tetragonal V2Sn (I4/mmm) was studied in r²SCAN, where its V/N equals 15.7 Å³/atom.